Ba2SrHfTi2O9 (P3m1) by SevenNet-l3i5 (machine-learned potential) (remark: doubtful: the cell and its end members may not have kept one structure) -> Ba3HfTi2O9–Sr3HfTi2O9 mixing energy (P-3m1 endmembers as reference) 2.684 meV per atom
BaSr2HfTi2O9 (P-3m1) by WC (remark: doubtful: it includes the strain energy of another functional's geometry) -> Ba3HfTi2O9–Sr3HfTi2O9 mixing energy (P-3m1 endmembers as reference) 4.453 meV per atom